Simulation summary

When tetragonal PtTa2 in I4/mmm is calculated with EAM (force field) (remark: doubtful: it relaxed to a cell whose proportions differ from the given one's by over 8%), the c11 is 345.0 GPa, the c12 is 69.16 GPa, the c13 is 151.2 GPa, the c33 is 226.8 GPa and the c44 is 40.31 GPa.
We ran DFT (r2SCAN) on Ni3Sn in Fm-3m (remark: doubtful: the cell is unstable against strain in DFT) and found that its c11 is 174.0 GPa, its c12 is 189.1 GPa and its c44 is 108.8 GPa.
When tetragonal PbMnSc in P4/nmm is calculated with DFT-PBEsol, the c11 is 127.6 GPa, the c12 is 83.48 GPa, the c13 is 53.36 GPa, the c33 is 131.3 GPa, the c44 is 22.94 GPa and the Hill-averaged Poisson ratio is 0.316.
We ran AM05 on cubic LaP2 in Fm-3m (remark: doubtful: the cell is unstable against strain in DFT) and found that its c11 is -24.50 GPa, its c12 is 99.14 GPa and its c44 is 24.17 GPa.